Computed values

N(CH3)3 adsorbed on Rh(111) by rev-vdW-DF2 → zero-point energy change on adsorption 0.05 eV, net Bader charge on the adsorbate 0.15 e, work function change on adsorption (one adsorbate per 1.01 nm²) -1.22 eV, highest harmonic wavenumber of the adsorbate 2987 cm-1
4H-CSi, carbon monovacancy complexed with substitutional boron on the carbon site, in its lowest form at each charge by HSE06 (remark: not checked against measurements) → change in formation energy at a hydrostatic volume change of -1.5% (charge +1, Fermi level at the valence band top) 85 meV, change in formation energy at a hydrostatic volume change of +1.5% (charge +1, Fermi level at the valence band top) -95 meV, change in formation energy at -2% biaxial strain in the (001) plane (charge +1, Fermi level at the valence band top) 174 meV, change in formation energy at +2% biaxial strain in the (001) plane (charge +1, Fermi level at the valence band top) -139 meV, change in formation energy at -1% strain under uniaxial stress along [100] in the most favourable orientation (charge +1, Fermi level at the valence band top) 68 meV, change in formation energy at +1% strain under uniaxial stress along [100] in the most favourable orientation (charge +1, Fermi level at the valence band top) -24 meV
MgO (space group Fm-3m), recoiling Mg atom, bonded to 6 O, 184-atom cell at 0 K, kicked along [-0.03 0.87 1], 41° from pointing at a bonded neighbour, on a line that passes 0.2 Å from the Mg atom 3.0 Å ahead, one trajectory after a recoil of 39.1 eV by r2SCAN molecular dynamics → distance of the struck atom from its site (at 34.77 fs) 2.07 Å, distance of the struck atom from its site (at 52.1 fs) 1.96 Å, distance of the struck atom from its site (at 77.99 fs) 2.14 Å, distance of the struck atom from its site (at 114.6 fs) 2.79 Å, distance of the struck atom from its site (at 173.94 fs) 2.85 Å, distance of the struck atom from its site (at 256.44 fs) 2.96 Å
elementary step CNH2* → NH2* + C* on Al-terminated θ-phase CuAl2(001) by harmonic transition-state theory on rev-vdW-DF2 (remark: this method missed its lab check on barriers) → log10 of the forward rate constant in s⁻¹ (200 °C) 5.6, log10 of the forward rate constant in s⁻¹ (300 °C) 7.0, log10 of the forward rate constant in s⁻¹ (400 °C) 8.0, log10 of the backward rate constant in s⁻¹ (300 °C, per site at unit coverages) -2.5
W(110) + (2×1)-O(3-fold hollow) at θ = 1/2, reaction aniline → C6H6N* + H* (by C-H scission, on the surface's metal atoms), 1.13 nm² cell by r2SCAN+rVV10 (remark: not checked against measurements) → reaction energy (from the separated reactants to the adsorbed products) -0.81 eV
monoclinic HfO2 (space group P2_1/c, monoclinic), oxygen interstitial complexed with an oxygen interstitial, charge -2, atom: Hf with 9 O at 2.06 to 2.74 Å, 2.1 Å from the defect by r2SCAN → Bader charge of Hf (ground state) 2.63 e, change in the Bader charge of Hf (from the perfect crystal) -0.02 e
A-La2O3, substitutional zinc on the lanthanum site, net spin 1 μB at charge -2 and 0 μB at charge -3 by r2SCAN (remark: one charge is never the lowest (negative U); such energies were too low in their lab check) → vertical photoionization energy (electron release from charge -3) 2.03 eV
P-substituted 4H-SiC (P63mc, dopant concentration 3.8×10²⁰ cm⁻³, 0.781% of Si positions), periodic array of neutral dopants, site beside 4 C (quasi-cubic), at the undoped r2SCAN lattice, site symmetry 3m, no spin-orbit coupling by LAK on r2SCAN geometries (remark: the same calculation in HSE06 missed its lab check; another form is close in energy, and other methods may prefer it) → Fermi level above the valence band edge 3.184 eV, optical effective mass of the electrons 0.425 m_e, unscreened plasma energy 1.11 eV
bare TiN(100), reaction RuO4 → RuO3* + O* at a full inhibitor layer of benzenethiol (bound by PhSH → C6H5S* + ½ H2; 2.8 per nm²), less one molecule per cell,, 1.78 nm² cell by optB88-vdW//r2SCAN+rVV10 (remark: not checked against measurements; from a constrained structure, not a true saddle; the inhibitors move aside, over an unknown barrier) → transition-state energy (relative to the separated reactants) -6.61 eV, shift of the transition-state energy by the inhibitor (inhibited less uninhibited surface, each at its best site) -0.54 eV
gaseous GaMe(PH3), name: methyl(phosphine)gallium by binary-encounter-Bethe (BEB) theory on Hartree-Fock orbitals with an ωB97M-V threshold (remark: not checked against measurements) → peak total electron-impact ionization cross section 11.7 Å², electron energy at the peak of the ionization cross section 62 eV
bilayer HfS2 in antiparallel alignment as it slides from the AbC AcB to the AbC BaC configuration, at +4% biaxial strain, sites lettered from the bottom, anions in capitals by LDA (remark: not checked against measurements) → energy of a shear domain wall (Frenkel-Kontorova model) 0.620 eV/nm, energy of a tensile domain wall (Frenkel-Kontorova model) 0.920 eV/nm, width of a tensile domain wall (Frenkel-Kontorova model) 7.08 nm
reaction HN(CH3)2* → N(CH3)2* + H* on Si-terminated ZrSi2(021) (axes c < a < b) by RPBE//rev-vdW-DF2 (remark: not checked against measurements) → reaction energy (each species adsorbed separately) -0.74 eV
BN (space group P6_3mc, hexagonal), inversion domain boundary described by Holt's model, with (10-10) boundary plane, by HSE06 on r2SCAN geometries (remark: not checked against measurements) → fault energy 5509 mJ/m²
amorphous In-Ga-Zn-O (In:Ga:Zn = 3:1:2), Zn atom (bonded to 4 O; 2.73 Å from the defect) at interstitial H (charge +1; as a hydroxyl; nearest metals Ga at 2.4 Å, In at 2.6 Å, In at 2.6 Å, Zn at 2.7 Å and In at 2.8 Å) by HSE06 on r2SCAN geometries (remark: such values missed their lab check; a learned potential made the glass) → quadrupole coupling C_Q of ⁶⁷Zn 21.4 MHz
(001)-oriented Si0.25Ge0.75 (2×1 surface, H-capped apart from the active site), band of the umbrella of GeH3 bonded to Si (2 modes per cell) at the reacting site after the step Ge2H6(g) → GeH3* + GeH3* (at the two atoms of one dimer (bare Si and bare Si)), 2.5 nm² cell by r2SCAN+rVV10 (remark: the product may have lower forms) → harmonic wavenumber of the band's lowest mode 765 cm-1, harmonic wavenumber of the band's highest mode 780 cm-1, harmonic wavenumber (as seen by a field normal to the surface) 780 cm-1, harmonic wavenumber (as seen by a field parallel to the surface) 765 cm-1
gas-phase reaction Al(CH3CH(CH3)O)(CH3)2 + Si(NH2)4 → Al(CH3)2(NH2) + Si(NH2)3(OCH(CH3)2), second reactant: a molecular model of an amino group; surface modeled: silicon nitride by PBE0-D3(BJ)//ωB97X-D3(BJ) (remark: not checked against measurements) → transition-state enthalpy at 298 K (relative to the separated reactants, singlet path, step 1 of 2) -61.7 kJ/mol
AuCu3-type In3Y, r2SCAN structure by PBEsol + Boltzmann transport with a constant mean free path (remark: the same calculation in r2SCAN missed its lab check) → ordinary weak-field Hall coefficient at 295 K (negative if electron-like) -0.209 ×10⁻¹⁰ m³/C
the gas-phase oxidative addition Rh(CH2CHCH2)(CO) + CH3CH2I → Rh(CH2CHCH2)(C2H5)I(CO) by ωB97X-D3(BJ) → reaction entropy at 298 K and 1 bar -182.5 J/(mol K), zero-point contribution to the reaction enthalpy 5.9 kJ/mol
the third transition state in the aqueous cleavage of the Si-Ge bond of Si(GeH3)(OH)2-GeH3 (a cluster model of SiGe) by H2F3⁻, 3 further explicit waters, etchant at 1 mol/L, associative path; at this point: Si-Ge breaks by B3LYP-D4/C-PCM → Si-Ge distance (bond to the leaving group) 3.208 Å, magnitude of the imaginary frequency 35 cm-1
Ir (space group Fm-3m, cubic), Hf substituting for Ir at the unstable stacking fault for 1/6[11-2] slip on (111) by r2SCAN (remark: not checked against measurements) → segregation energy (on the site nearest the fault plane, negative if bound) -0.204 eV, change in the fault energy per 1% of sites (estimated for a dilute random solution) -16.3 mJ/m²
CH3CHCH3* on Si-terminated t-WSi2(112) by optB88-vdW//rev-vdW-DF2 (remark: the same calculation in rev-vdW-DF2 missed its lab check) → formation energy (against CH4(g) and H2(g)) 0.66 eV
gaseous Co(C7H10N2)2(C8H5F3NO)2 (C7H10N2 has SMILES CN(C)c1ccncc1, C8H5F3NO has SMILES [O-]C(=Cc1ccccn1)C(F)(F)F), from the crystal with space group P-1, 1 formula unit per primitive cell by rev-vdW-DF2 (remark: a free molecule has an imaginary mode) → dipole moment 0.06 D, mean Co-O bond length 2.009 Å, mean Co-N bond length 2.149 Å
bare Mo(110), reaction Cl* + SiMe3* → SiMe3Cl (ligand's removal by a reducing agent's fragment; following SiMe3Cl → SiMe3* + Cl*; the grafted Si is bonded to three Mo of the surface), 1.12 nm² cell by rev-vdW-DF2//r2SCAN+rVV10 (remark: not checked against measurements) → reaction energy (to the separated products) 2.35 eV, reaction energy (to the adsorbed products, before desorption) 1.69 eV, desorption energy of the gaseous product 0.66 eV
the gas-phase dissociation CHClBrI → CHBrI + Cl by PBE0-D3(BJ)//ωB97X-D3(BJ) (remark: not checked against measurements) → bond dissociation energy at 0 K 3.09 eV
SiTi (space group Pnma, orthorhombic), interstitial boron, under 1 bar each of B2H6 and H2, if no compound forms by PBEsol on rescaled r2SCAN geometries (remark: not checked against measurements; beyond the dilute limit, so only a formal value) → log10 of the solubility in B atoms per host atom (800 °C) -0.6
the reaction Ta(CH3)3Cl2* + AlI3* → Ta(CH3)3Cl* + AlClI3* on Al-terminated Al3Ta(110) by harmonic transition-state theory on optB88-vdW//rev-vdW-DF2 (remark: the same calculation in rev-vdW-DF2 missed its lab check on barriers; a bond is so stretched that an adsorbate may be little more than its pieces; no saddle was found on the path; further bonds break past the saddle) → log10 of the backward rate constant in s⁻¹ (300 °C, per site at unit coverages) 3.0
CH3C(C)CHC* + O* → CH2C(C)CHC* + OH* step on the (0001) surface of Ru by optB88-vdW//rev-vdW-DF2 (remark: not checked against measurements) → reaction energy (each species adsorbed separately) 0.71 eV
an extra Li atom in borosilicate glass with four B to 15 Si, mean over cells' lowest sites by PBEsol on r2SCAN geometries (remark: not checked against measurements; the glass is a bond-switching model; charge or spin leaves the guest in some cells) → transition level above valence band (+1/0) 4.88 eV
gaseous Si2Cl6⁺, doublet, cation of: hexachlorodisilane (HCDS) by ωB97X-D3(BJ) → Hirshfeld charge on the central Si atom 0.36 e, Hirshfeld charge on the trichlorosilyl ligand 0.50 e, Hirshfeld charge on each lone Cl on the central Si 0.05 e, Hirshfeld spin population on the central Si atom 0.25, Hirshfeld spin population on the trichlorosilyl ligand 0.50, Hirshfeld spin population on each lone Cl on the central Si 0.08
non-crystalline In-Ga oxide of metal composition In:Ga = 1:1, O atom (neighbours Ga at 1.90 Å (which has 5 O), In at 2.10 Å (6 O), In at 2.13 Å (5 O), Ga at 2.24 Å (5 O); 3.43 Å from the defect) at an O vacancy holding one H (charge +1; as H on metal; the missing O was bonded to 1 In and 2 Ga; nearest metals Ga at 1.8 Å, In at 2.0 Å, Ga at 2.7 Å, Ga at 3.0 Å and In at 3.2 Å) by HSE06 on r2SCAN geometries (remark: such values missed their lab check; a learned potential made the glass) → quadrupole coupling C_Q of ¹⁷O 2.81 MHz, field-gradient asymmetry η 0.71
amorphous Ga-Zn oxide (Ga:Zn = 1:2), Zn atom (neighbours O at 2.00, 2.00, 2.02 and 2.36 Å; nearest metal Zn at 2.73 Å; 2.25 Å from the defect) with the most spin in its sphere at an O vacancy (charge +1; the missing O was bonded to 4 Zn; nearest metals Zn at 1.8 Å, Zn at 2.2 Å, Zn at 2.2 Å, Zn at 2.5 Å and Zn at 3.3 Å) by LAK on r2SCAN geometries (remark: not checked against measurements; a learned potential made the glass; it may ionize in a larger cell; the isotropic part lacks core polarization; this form is never the stable one in HSE06) → isotropic ⁶⁷Zn hyperfine coupling 200 MHz, principal ⁶⁷Zn hyperfine value (smallest in size) 193 MHz, principal ⁶⁷Zn hyperfine value (middle in size) 197 MHz, principal ⁶⁷Zn hyperfine value (largest in size) 210 MHz
polar orthorhombic (Pca21) ZrO2 with Sr on 3.12% of the cation sites and compensating vacancies on 1.56% of the O sites, (111) film at -1% biaxial strain, one quasi-random Zr31SrO63 cell, single domain, axis 1 the long one and 3 along the polarization as counted from fluorite by r2SCAN+rVV10 (remark: not checked against measurements) → elastic constant C44 86 GPa, elastic constant C55 87 GPa, elastic constant C66 118 GPa